First-principles data

compound; symmetry; case; theory; remark; VBM depth below vacuum [eV]
tetragonal Cu2ZnI4(101) surface; I-42m; 21.3 Å thick layer; r2SCAN+D3(BJ)-ATM; -; 5.4
monoclinic Tl2Pb2Se3(110) surface; C2/m; 8.2 Å thick layer; HSE06; -; 4.9
Sn3GeS4Se4; -; free-standing 2D crystal; HSE06; -; 6.5
monoclinic InNbO4(110) surface; C2/m; 11.1 Å thick layer; HSE06; -; 8.0
SrLaCuTe3; P21/m; (010) surface, 4.4 Å film; HSE06; -; 5.6
Ge3SSeTe; Cm; (010) surface, 5.9 Å film; LDA; -; 5.0
trigonal Ag2HfCl6; P-31m; free-standing 2D crystal, 3 layers thick; HISS+SOC; doubtful: the cell may not be fully relaxed; 8.5
monoclinic Gd2SCl4(001) surface; C2/c; 3.4 Å thick layer; r²SCAN; -; 6.1
monoclinic Bi5SbS2Te7; Cm; free-standing 2D crystal, layer count 1; r2SCAN+D3(BJ); -; 5.6
hexagonal LiSrP(11-20) surface; P6_3/mmc; 6.5 Å thick layer; r²SCAN; -; 3.5
orthorhombic Ag2SnSSe2(010) surface; Cmc2_1; 10.9 Å thick layer; LDA; -; 5.7
beta-TeO3(10-10) surface; -; 5.7 Å thick layer; r2SCAN+D4; -; 8.9
monoclinic Mo2SeTe3; P2/m; free-standing 2D crystal, 4 layers thick; rVV10; -; 4.9
rhombohedral InGa4NAs4(11-20) surface; R3m; 3.9 Å thick layer; LDA; -; 5.5
Cd3SSe2; P63mc; (10-10) surface, 3.7 Å film; HSEsol; -; 6.2
tetragonal Ga2PBi(110) surface; I-42d; 8.3 Å thick layer; SCAN; -; 4.8
orthorhombic CsPdCl3(010) surface; Ibam; 13.6 Å thick layer; LDA; -; 5.6
tetragonal CaAl2Se4(100) surface; I422; 14.9 Å thick layer; HSE06; -; 6.8
monoclinic YScO4(010) surface; Cm; 3.5 Å thick layer; r²SCAN; -; 5.1
WMoS2Te2; P2/m; sheet, 3 layers; r2SCAN+D3(BJ); doubtful; 3.8
rhombohedral Cd2HgO3(11-20) surface; R-3m; 6.8 Å thick layer; HISS+SOC; -; 6.3
Zr3TiO8; Cmmm; (010) surface, 10.2 Å film; SG4; -; 6.6
hexagonal FrMnBr3(10-10) surface; P6_3/mmc; 13.2 Å thick layer; r²SCAN; not the ground state; 5.0
monoclinic Ca2CuF8(100) surface; C2/m; 4.4 Å thick layer; HSE06; -; 8.3